DFT results

[r2SCAN] MnNi₃Zn₂O₈ (No. 166): heat of formation = -1.5 eV per atom
[PBE] CeBaN₂ (No. 194): calculated E_g^dir = 0.93 eV